Relaxed structures from a DFT study of N on O's site near the interface of SiO2 on Si(001)

They can include metastable forms and reference structures, such as a clean host or a free molecule. Learned potentials proposed many of the starting structures, and made any amorphous part.

A periodic cell (H6NO85Si166, charge -1), relaxed in r2SCAN:
258
Lattice="12.1738 0 0 0 12.1738 0 -0.3008 0.1299 29.8115" pbc="T T T"
O 0.975 8.317 0.016
N 3.824 1.386 0.088
O 5.98 6.079 0.112
Si 9.369 11.238 0.126
Si 2.465 8.957 0.431
Si 2.295 0.933 0.469
O 10.435 10.087 0.505
Si 5.282 1.921 0.611
Si 4.496 5.539 0.657
Si 7.468 6.613 0.685
Si 11.739 7.674 0.654
Si 7.124 10.572 0.65
Si 11.943 3.903 0.767
Si 9.603 3.286 0.899
O 9.878 0.31 1.008
Si 2.303 11.003 1.664
Si 3.531 7.336 1.832
Si 6.124 0.117 1.899
Si 1.13 2.388 1.944
Si 7.214 8.588 1.942
Si 10.922 9.427 1.949
Si 8.424 4.953 2.037
Si 12.117 5.867 2.003
Si 4.85 3.704 2.051
Si 9.666 1.391 2.224
Si 4.181 11.568 3.108
Si 0.536 10.408 3.176
Si 2.934 3.129 3.29
Si 1.781 6.64 3.274
Si 5.334 8.008 3.251
Si 9.047 9.089 3.345
Si 7.807 0.677 3.432
Si 11.591 1.78 3.449
Si 6.643 4.285 3.409
Si 10.254 5.55 3.394
Si 3.557 1.215 4.546
Si 6.005 6.176 4.649
Si 1.134 8.545 4.557
Si 4.756 9.822 4.615
Si 10.881 3.67 4.699
Si 2.38 4.898 4.714
Si 8.453 10.963 4.68
Si -0.042 12.106 4.726
Si 7.215 2.478 4.784
Si 9.659 7.337 4.771
Si 1.793 0.607 6.011
Si 5.338 1.829 6.013
Si 0.533 4.3 6.044
Si 4.209 5.523 6.039
Si 11.531 7.963 6.03
Si 2.946 9.158 5.973
Si 6.598 10.367 6.011
Si 9.067 3.069 6.084
Si 7.807 6.734 6.071
Si 10.273 11.551 6.056
Si 9.676 1.225 7.403
Si 1.152 2.449 7.368
Si 4.785 3.67 7.381
Si 8.434 4.898 7.421
Si -0.065 6.125 7.396
Si 3.576 7.351 7.378
Si 7.211 8.561 7.415
Si 10.887 9.751 7.428
Si 2.366 10.965 7.381
Si 5.992 12.194 7.379
Si 7.828 0.634 8.738
Si 11.503 1.854 8.747
Si 2.964 3.075 8.741
Si 6.604 4.268 8.763
Si 10.277 5.516 8.755
Si 1.761 6.723 8.75
Si 5.394 7.935 8.772
Si 9.048 9.143 8.779
Si 0.541 10.39 8.763
Si 4.179 11.571 8.75
Si -0.069 0.05 10.123
Si 3.568 1.243 10.096
Si 7.237 2.455 10.12
Si 10.903 3.687 10.113
Si 2.379 4.896 10.116
Si 5.991 6.089 10.138
Si 9.642 7.3 10.141
Si 1.13 8.545 10.099
Si 4.79 9.763 10.121
Si 8.439 10.995 10.108
Si 1.752 0.658 11.489
Si 5.396 1.842 11.454
Si 9.067 3.099 11.473
Si 0.573 4.274 11.479
Si 4.174 5.492 11.527
Si 7.819 6.674 11.515
Si 11.484 7.923 11.464
Si 2.954 9.134 11.451
Si 6.614 10.392 11.47
Si 10.264 11.623 11.463
Si 9.684 1.294 12.831
Si -0.029 6.099 12.819
Si 7.191 8.544 12.797
Si 10.835 9.763 12.776
Si 2.337 10.958 12.778
Si 5.998 12.219 12.837
Si 1.192 2.481 12.9
Si 4.811 3.634 12.859
Si 8.45 4.86 12.927
Si 3.536 7.344 12.864
Si 8.994 9.193 14.13
Si 0.503 10.321 14.099
Si 4.144 11.549 14.145
Si 7.832 0.744 14.171
Si 11.501 1.9 14.22
Si 10.36 5.508 14.197
Si 5.377 7.975 14.179
Si 3.055 3.008 14.298
Si 6.582 4.221 14.291
Si 1.74 6.693 14.262
Si 8.372 11.062 15.448
Si -0.096 12.15 15.429
Si 5.981 6.16 15.506
Si 9.724 7.398 15.45
Si 3.595 1.098 15.644
Si 10.929 3.708 15.648
Si 2.508 4.887 15.615
Si 1.054 8.543 15.571
Si 4.778 9.779 15.566
Si 7.154 2.388 15.761
Si 7.948 6.587 16.669
Si 10.283 11.436 16.733
Si 1.777 0.102 16.821
Si 2.833 9.352 16.834
Si 6.446 10.923 16.794
Si 8.896 3.549 16.898
Si 0.687 4.319 16.941
Si 11.255 8.46 16.901
Si 5.542 1.045 17.019
Si 4.309 5.57 17.033
O 8.297 5.06 17.15
O 10.737 9.956 17.273
O 2.325 10.82 17.342
O 0.405 5.778 17.611
H 4.798 4.348 17.741
H 10.038 0.15 17.901
O 7.85 7.616 17.934
O 1.26 0.763 18.218
O 1.045 3.351 18.211
O 3.068 8.422 18.18
O 6.896 10.156 18.191
O 9.244 3.096 18.437
O 11.352 7.843 18.413
Si 4.145 7.299 18.67
Si 7.032 8.673 18.834
Si 11.717 6.342 18.854
O 10.375 5.468 18.999
O 5.537 8.077 18.979
Si 1.585 2.09 19.064
Si 4.612 1.343 19.223
O 3.196 2.182 19.256
Si 9.674 4.146 19.606
O 4.339 12.017 19.825
O 3.715 6.718 20.149
O 5.619 2.141 20.214
O 0.428 6.321 20.185
O 7.834 8.812 20.227
O 8.396 4.632 20.437
O 0.788 1.976 20.469
O 10.768 3.419 20.509
H 2.145 11.002 20.602
O 6.065 5.717 20.798
O 7.998 1.481 21.09
H 2.429 7.937 21.099
O 8.707 11.154 21.123
Si 3.472 11.388 21.073
O 10.586 0.878 21.152
Si 11.538 2.2 21.203
Si 4.705 6.354 21.405
Si 6.55 2.036 21.534
Si 7.269 4.929 21.532
Si 8.125 9.705 21.547
Si 9.104 0.445 21.661
Si 0.548 6.941 21.671
O 4.218 10.097 21.702
O 1.739 8.026 21.766
O 11.336 7.672 22.045
O 6.73 3.527 22.14
O 3.353 0.352 22.22
O 5.074 7.699 22.21
O 4 5.243 22.336
O 6.73 9.822 22.341
O 9.213 9.051 22.523
Si 5.243 9.255 22.614
O 5.863 1.079 22.657
O 11.781 2.658 22.733
O 0.769 5.676 22.652
O 7.785 5.86 22.752
Si 4.334 1.138 23.231
O 3.895 2.687 23.169
O 9.96 4.569 23.197
Si 10.411 8.249 23.224
O 9.016 0.524 23.275
Si 3.868 4.231 23.596
Si 10.991 3.513 23.862
Si 8.959 5.662 23.854
O 9.76 7.04 24.09
Si 1.066 5.309 24.192
O 11.305 9.154 24.228
O 4.987 9.415 24.211
O 2.442 4.494 24.292
O 11.304 0.235 24.434
Si 9.853 0.923 24.594
O 4.24 0.461 24.702
O 10.083 2.516 24.746
O -0.11 4.335 24.747
O 5.037 4.504 24.687
O 1.14 6.673 25.034
O 1.7 11.977 24.962
O 4.814 7.037 25.15
O 8.379 5.142 25.254
Si 5.437 8.493 25.475
O 7.064 8.482 25.62
Si 0.221 12.169 25.596
Si 11.183 9.384 25.841
Si 3.077 12.275 25.782
O 9.092 0.422 25.902
Si 4.941 5.601 25.88
O 9.587 9.414 26.084
O -0.256 10.765 26.297
O 0.304 1.344 26.521
Si 1.123 7.375 26.492
O 2.269 8.517 26.51
O 11.87 8.143 26.641
Si 8.077 9.265 26.629
O 2.877 1.385 26.746
Si 7.765 5.078 26.743
O 3.318 10.993 26.728
O 3.661 5.237 26.77
O 6.277 5.71 26.769
O 7.461 10.754 26.807
O 4.822 8.963 26.898
O 7.536 3.544 27.159
Si 8.299 12.086 27.196
Si 3.326 9.475 27.276
Si 1.527 1.919 27.486
O 1.73 3.547 27.622
O 1.378 6.2 27.592
O 8.74 5.9 27.746
O 7.318 1.044 27.769
Si 2.468 4.992 27.83
O 8.182 8.486 28.037
Si 7.36 2.533 28.407
O 9.339 11.688 28.365
Si 8.744 7.158 28.804
O 1.124 1.194 28.876
O 3.017 9.373 28.858
H -0.15 4.287 29.166
H 6.052 10.466 29.212
O 6.003 2.684 29.262
O 8.67 2.813 29.311
O 3.159 5.178 29.282
O 10.273 7.424 29.338

A periodic cell (H6NO85Si166, charge -1), relaxed in r2SCAN:
258
Lattice="12.1738 0 0 0 12.1738 0 -0.3008 0.1299 29.8115" pbc="T T T"
O 5.989 5.984 0.092
Si 9.328 11.237 0.131
Si 2.585 1.2 0.382
Si 2.49 8.78 0.403
N 2.299 11.766 0.388
O 10.369 10.054 0.476
Si 5.036 1.833 0.61
Si 4.501 5.431 0.612
Si 11.725 7.637 0.637
Si 7.071 10.551 0.635
Si 11.908 3.858 0.733
Si 7.454 6.583 0.666
Si 9.528 3.256 0.898
O 9.865 0.273 1.041
Si 2.38 10.746 1.683
Si 3.533 7.188 1.81
Si 6.003 0.066 1.889
Si 1.163 2.399 1.934
Si 7.175 8.557 1.927
Si 10.896 9.4 1.913
Si 8.411 4.944 2.049
Si 12.079 5.82 1.986
Si 4.802 3.626 2.06
Si 9.649 1.373 2.235
Si 5.303 7.952 3.234
Si 0.513 10.349 3.168
Si 4.141 11.473 3.185
Si 2.898 3.125 3.347
Si 1.753 6.578 3.26
Si 9.024 9.051 3.316
Si 7.746 0.661 3.387
Si 11.607 1.736 3.424
Si 6.62 4.238 3.389
Si 10.242 5.511 3.404
Si 1.108 8.493 4.543
Si 3.521 1.172 4.561
Si 5.98 6.132 4.636
Si 8.412 10.934 4.64
Si 10.879 3.623 4.689
Si 4.756 9.744 4.655
Si 12.106 12.055 4.71
Si 7.186 2.443 4.777
Si 2.357 4.888 4.756
Si 9.641 7.31 4.762
Si 1.754 0.568 6.015
Si 5.31 1.799 6.013
Si 11.513 7.925 6.026
Si 2.914 9.111 5.975
Si 6.596 10.319 6.02
Si 10.234 11.528 6.031
Si 9.053 3.029 6.068
Si 0.505 4.267 6.06
Si 4.196 5.504 6.054
Si 7.788 6.695 6.057
Si 9.65 1.191 7.397
Si 1.127 2.413 7.373
Si 4.766 3.641 7.384
Si 8.42 4.863 7.409
Si 12.082 6.096 7.404
Si 3.558 7.325 7.392
Si 7.205 8.519 7.419
Si 10.863 9.726 7.407
Si 2.343 10.929 7.378
Si 5.973 12.159 7.372
Si 7.805 0.608 8.735
Si 11.476 1.824 8.745
Si 2.942 3.047 8.741
Si 4.158 11.543 8.744
Si 6.59 4.241 8.759
Si 10.253 5.487 8.757
Si 1.74 6.693 8.755
Si 5.381 7.914 8.776
Si 9.04 9.111 8.778
Si 0.513 10.364 8.754
Si 3.55 1.217 10.093
Si 7.222 2.43 10.119
Si 10.884 3.66 10.112
Si 2.361 4.868 10.117
Si 5.978 6.065 10.135
Si 9.63 7.276 10.145
Si 1.109 8.522 10.094
Si 4.776 9.743 10.122
Si 8.426 10.97 10.102
Si -0.086 12.197 10.119
Si 5.378 1.822 11.45
Si 2.935 9.117 11.445
Si 1.734 0.638 11.486
Si 9.051 3.076 11.474
Si 0.555 4.251 11.478
Si 4.159 5.471 11.523
Si 7.804 6.656 11.514
Si 11.471 7.902 11.468
Si 6.601 10.374 11.466
Si 10.249 11.602 11.462
Si 9.677 1.276 12.832
Si -0.041 6.077 12.82
Si 7.179 8.528 12.794
Si 10.825 9.747 12.779
Si 2.323 10.941 12.776
Si 5.989 12.203 12.833
Si 1.176 2.462 12.901
Si 4.798 3.616 12.855
Si 8.438 4.843 12.924
Si 3.522 7.329 12.857
Si 8.981 9.179 14.127
Si 0.492 10.313 14.105
Si 4.133 11.534 14.138
Si 7.823 0.731 14.164
Si 11.489 1.89 14.231
Si 10.347 5.492 14.197
Si 5.363 7.964 14.172
Si 3.041 2.996 14.295
Si 6.571 4.209 14.283
Si 1.73 6.681 14.258
Si 9.716 7.385 15.445
Si 8.363 11.051 15.442
Si -0.1 12.144 15.443
Si 5.972 6.151 15.495
Si 3.587 1.086 15.635
Si 2.505 4.88 15.612
Si 1.047 8.531 15.571
Si 4.768 9.768 15.562
Si 7.152 2.381 15.75
Si 10.92 3.705 15.661
Si 7.937 6.58 16.659
Si 10.27 11.426 16.732
Si 1.781 0.095 16.831
Si 2.827 9.34 16.834
Si 6.436 10.919 16.786
Si 8.881 3.544 16.907
Si 0.687 4.325 16.944
Si 11.245 8.451 16.897
Si 5.542 1.046 16.997
Si 4.308 5.566 17.03
O 8.276 5.053 17.148
O 10.722 9.945 17.268
O 2.317 10.806 17.344
O 0.43 5.78 17.636
H 4.799 4.344 17.737
H 10.018 0.135 17.904
O 7.84 7.616 17.917
O 1.302 0.763 18.238
O 1.05 3.345 18.201
O 3.07 8.414 18.182
O 6.886 10.158 18.186
O 11.345 7.839 18.41
O 9.208 3.097 18.453
Si 4.15 7.295 18.67
Si 7.035 8.675 18.825
Si 11.71 6.341 18.858
O 10.373 5.455 18.963
O 5.541 8.078 18.987
Si 1.615 2.106 19.065
Si 4.636 1.373 19.198
O 3.228 2.227 19.25
Si 9.675 4.15 19.606
O 4.337 12.051 19.791
O 3.722 6.708 20.148
O 5.677 2.143 20.179
O 0.377 6.329 20.218
O 7.868 8.823 20.201
O 0.826 2.004 20.475
O 10.785 3.421 20.488
O 8.429 4.665 20.469
H 2.111 11.107 20.576
O 6.098 5.76 20.815
Si 3.452 11.451 21.038
O 8.054 1.498 21.116
H 2.402 7.967 21.079
O 8.762 11.164 21.117
O 10.636 0.885 21.155
Si 11.569 2.219 21.198
Si 4.724 6.385 21.407
Si 6.59 2.049 21.513
Si 8.133 9.727 21.519
Si 7.288 4.954 21.552
O 4.171 10.137 21.645
Si 9.158 0.45 21.671
Si 0.525 6.974 21.69
O 1.706 8.074 21.736
O 6.741 3.54 22.126
O 11.319 7.698 22.097
O 3.37 0.419 22.186
O 5.066 7.761 22.171
O 6.705 9.896 22.242
O 4.047 5.268 22.352
O 9.165 9.05 22.541
Si 5.227 9.325 22.546
O 5.894 1.091 22.625
O 11.795 2.691 22.727
O 0.79 5.725 22.679
O 7.785 5.861 22.8
Si 4.374 1.155 23.215
O 3.948 2.71 23.233
O 10.002 4.633 23.189
O 9.094 0.505 23.289
Si 10.379 8.284 23.261
Si 3.904 4.266 23.62
Si 11.009 3.554 23.851
Si 8.975 5.676 23.887
O 9.736 7.078 24.145
O 4.997 9.543 24.14
Si 1.088 5.345 24.216
O 11.261 9.233 24.24
O 2.474 4.545 24.296
O 11.366 0.353 24.529
Si 9.878 0.971 24.622
O 4.306 0.403 24.651
O 10.071 2.572 24.727
O -0.083 4.35 24.748
O 5.06 4.566 24.719
O 4.934 7.146 24.976
O 1.75 12.024 25.01
O 1.144 6.704 25.071
O 8.435 5.078 25.279
Si 5.469 8.612 25.386
O 7.092 8.607 25.548
Si 0.289 12.244 25.673
Si 3.159 0.148 25.773
Si 5.024 5.77 25.804
O 9.081 0.482 25.917
Si 11.183 9.479 25.856
O 9.596 9.527 26.129
O -0.233 10.842 26.334
O 2.245 8.692 26.399
Si 1.139 7.51 26.475
O 0.446 1.401 26.633
O 3.036 1.551 26.585
O 11.866 8.227 26.634
Si 8.079 9.317 26.626
O 3.745 5.617 26.741
O 6.358 5.878 26.692
Si 7.763 5.089 26.75
O 4.813 9.018 26.81
O 7.444 10.793 26.842
O 3.368 11.107 26.82
O 1.82 3.856 27.127
O 7.354 3.605 27.223
Si 8.263 12.141 27.2
Si 1.727 2.229 27.275
Si 3.334 9.538 27.26
O 1.454 6.426 27.647
O 7.224 1.074 27.718
Si 2.535 5.201 27.712
O 8.767 5.855 27.764
O 8.164 8.449 27.984
Si 7.154 2.531 28.419
O 9.291 11.773 28.388
O 1.716 2.042 28.846
Si 8.734 7.143 28.785
O 3.033 9.245 28.822
H -0.15 4.254 29.139
O 5.721 2.565 29.182
O 3.189 5.087 29.193
H 6.022 10.428 29.186
O 10.258 7.409 29.319
O 8.414 2.788 29.397
O 0.67 8.348 29.798

A periodic cell (H6NO85Si166, net moment 1 μB), relaxed in r2SCAN:
258
Lattice="12.1738 0 0 0 12.1738 0 -0.3008 0.1299 29.8115" pbc="T T T"
O 0.969 8.325 0.009
O 5.975 6.08 0.103
Si 9.372 11.243 0.109
N 3.83 1.402 0.195
Si 2.459 8.961 0.404
Si 2.277 0.942 0.477
O 10.424 10.08 0.49
Si 5.32 1.935 0.632
Si 4.49 5.55 0.63
Si 11.732 7.672 0.637
Si 7.122 10.582 0.629
Si 11.938 3.905 0.747
Si 7.467 6.621 0.667
Si 9.597 3.287 0.886
O 9.887 0.303 1.007
Si 2.309 10.997 1.69
Si 3.526 7.344 1.832
Si 6.125 0.1 1.926
Si 7.207 8.596 1.93
Si 10.911 9.425 1.935
Si 1.114 2.414 1.967
Si 8.423 4.96 2.022
Si 12.116 5.867 1.998
Si 4.834 3.734 2.068
Si 9.665 1.392 2.212
Si 4.178 11.572 3.123
Si 5.334 8.012 3.241
Si 0.519 10.407 3.172
Si 2.935 3.124 3.298
Si 1.776 6.641 3.265
Si 9.041 9.088 3.335
Si 7.815 0.684 3.436
Si 6.655 4.283 3.406
Si 10.252 5.549 3.386
Si 11.578 1.778 3.457
Si 3.558 1.215 4.565
Si 5.998 6.177 4.644
Si 1.131 8.546 4.558
Si 4.755 9.814 4.622
Si 10.876 3.676 4.703
Si 2.371 4.903 4.717
Si 8.45 10.957 4.678
Si -0.048 12.104 4.729
Si 7.216 2.48 4.79
Si 9.655 7.337 4.763
Si 1.785 0.607 6.016
Si 5.341 1.833 6.022
Si 0.527 4.301 6.046
Si 4.206 5.521 6.037
Si 11.524 7.965 6.025
Si 2.94 9.159 5.974
Si 6.597 10.368 6.011
Si 9.067 3.072 6.088
Si 7.805 6.732 6.064
Si 10.266 11.552 6.057
Si 9.672 1.226 7.406
Si 1.146 2.45 7.371
Si 4.781 3.673 7.385
Si 8.43 4.902 7.422
Si -0.069 6.13 7.396
Si 3.571 7.351 7.377
Si 7.206 8.558 7.412
Si 10.883 9.75 7.427
Si 2.362 10.966 7.385
Si 5.991 12.194 7.383
Si 7.825 0.635 8.741
Si 11.497 1.855 8.749
Si 2.959 3.076 8.742
Si 1.757 6.724 8.749
Si 6.601 4.27 8.765
Si 10.273 5.519 8.755
Si 5.391 7.934 8.77
Si 9.044 9.141 8.777
Si 0.535 10.391 8.763
Si 4.176 11.572 8.752
Si -0.072 0.05 10.123
Si 3.564 1.244 10.097
Si 7.234 2.456 10.121
Si 10.899 3.689 10.113
Si 2.374 4.897 10.115
Si 5.987 6.091 10.139
Si 9.639 7.302 10.141
Si 1.127 8.546 10.098
Si 4.786 9.762 10.12
Si 8.436 10.994 10.107
Si 2.95 9.135 11.45
Si 1.748 0.659 11.488
Si 5.392 1.843 11.453
Si 9.063 3.101 11.473
Si 0.569 4.276 11.478
Si 4.17 5.493 11.526
Si 7.816 6.676 11.515
Si 11.48 7.924 11.463
Si 6.611 10.392 11.468
Si 10.26 11.623 11.462
Si 9.68 1.295 12.828
Si -0.033 6.1 12.817
Si 7.188 8.546 12.797
Si 10.832 9.764 12.775
Si 2.334 10.959 12.776
Si 5.996 12.22 12.835
Si 1.188 2.482 12.898
Si 4.808 3.636 12.857
Si 8.445 4.862 12.926
Si 3.533 7.345 12.863
Si 8.99 9.195 14.129
Si 0.5 10.322 14.097
Si 4.142 11.551 14.142
Si 7.828 0.746 14.168
Si 11.497 1.901 14.217
Si 10.356 5.51 14.194
Si 5.374 7.976 14.177
Si 3.051 3.01 14.295
Si 6.578 4.224 14.289
Si 1.737 6.694 14.26
Si 9.72 7.4 15.447
Si 8.369 11.065 15.445
Si -0.099 12.152 15.425
Si 5.977 6.162 15.503
Si 3.592 1.1 15.639
Si 10.925 3.71 15.643
Si 2.505 4.888 15.612
Si 1.05 8.545 15.568
Si 4.775 9.781 15.563
Si 7.151 2.389 15.758
Si 7.944 6.589 16.666
Si 10.28 11.44 16.73
Si 1.774 0.105 16.817
Si 2.829 9.354 16.83
Si 6.443 10.927 16.791
Si 8.892 3.551 16.895
Si 0.682 4.322 16.937
Si 11.251 8.463 16.899
Si 5.539 1.049 17.014
Si 4.305 5.571 17.03
O 8.294 5.061 17.143
O 10.733 9.959 17.267
O 2.322 10.823 17.335
O 0.401 5.784 17.601
H 4.795 4.346 17.733
H 10.037 0.155 17.898
O 7.848 7.62 17.928
O 1.256 0.768 18.211
O 1.037 3.355 18.207
O 3.063 8.424 18.174
O 6.893 10.159 18.186
O 9.242 3.098 18.433
O 11.349 7.846 18.409
Si 4.14 7.302 18.665
Si 11.715 6.344 18.848
Si 7.028 8.675 18.829
O 10.374 5.468 18.991
O 5.533 8.08 18.97
Si 1.58 2.095 19.059
Si 4.607 1.352 19.218
O 3.192 2.19 19.247
Si 9.671 4.149 19.601
O 4.335 12.025 19.817
O 3.71 6.722 20.143
O 5.613 2.151 20.207
O 0.429 6.322 20.177
O 7.827 8.813 20.222
O 8.392 4.639 20.428
O 0.785 1.979 20.463
O 10.763 3.423 20.507
H 2.142 11.007 20.591
O 6.059 5.723 20.792
O 10.582 0.879 21.144
O 7.995 1.487 21.078
H 2.42 7.949 21.096
O 8.699 11.158 21.113
Si 3.469 11.392 21.062
Si 11.534 2.201 21.196
Si 4.7 6.36 21.399
Si 6.547 2.044 21.525
Si 7.266 4.935 21.523
Si 8.122 9.708 21.539
Si 9.098 0.449 21.647
Si 0.546 6.938 21.664
O 4.218 10.102 21.688
O 1.736 8.023 21.77
O 11.332 7.664 22.041
O 6.728 3.533 22.134
O 3.349 0.352 22.214
O 5.068 7.702 22.207
O 3.995 5.249 22.331
O 6.73 9.823 22.34
O 9.215 9.058 22.514
O 5.861 1.086 22.648
O 0.767 5.67 22.645
Si 5.24 9.26 22.602
O 11.776 2.655 22.729
O 7.782 5.866 22.744
Si 4.332 1.144 23.218
O 3.889 2.691 23.164
O 9.963 4.578 23.19
Si 10.408 8.251 23.214
O 9.007 0.53 23.263
Si 3.865 4.234 23.588
Si 8.958 5.669 23.841
Si 10.989 3.516 23.853
O 9.752 7.049 24.088
Si 1.063 5.306 24.183
O 11.303 9.156 24.221
O 4.98 9.424 24.201
O 2.444 4.5 24.296
O 11.291 0.238 24.433
Si 9.84 0.932 24.58
O 4.238 0.471 24.695
O 10.077 2.523 24.739
O -0.109 4.33 24.744
O 5.035 4.506 24.682
O 1.131 6.671 25.029
O 1.692 11.994 24.954
O 4.809 7.044 25.143
O 8.378 5.143 25.244
Si 5.432 8.501 25.46
O 7.059 8.487 25.613
Si 0.211 12.171 25.587
Si 11.18 9.388 25.83
Si 3.073 12.284 25.766
O 9.075 0.435 25.89
Si 4.94 5.608 25.867
O 9.584 9.426 26.08
O -0.256 10.767 26.292
O 0.293 1.342 26.526
Si 1.113 7.38 26.479
O 2.261 8.522 26.502
O 11.862 8.148 26.639
Si 8.073 9.269 26.616
O 2.877 1.389 26.745
Si 7.76 5.081 26.726
O 3.308 11.004 26.72
O 3.665 5.246 26.77
O 6.275 5.715 26.761
O 7.454 10.756 26.81
O 4.816 8.972 26.887
O 7.525 3.547 27.152
Si 8.291 12.09 27.182
Si 3.32 9.483 27.254
Si 1.52 1.93 27.462
O 1.726 3.554 27.614
O 1.375 6.211 27.59
O 8.736 5.895 27.739
O 7.305 1.042 27.77
Si 2.462 5.003 27.812
O 8.18 8.489 28.027
Si 7.363 2.534 28.392
O 9.338 11.703 28.354
Si 8.74 7.159 28.783
O 3.012 9.388 28.845
O 1.151 1.218 28.874
H -0.135 4.278 29.152
H 6.032 10.489 29.2
O 6.011 2.686 29.27
O 8.67 2.809 29.3
O 3.149 5.17 29.276
O 10.269 7.417 29.327
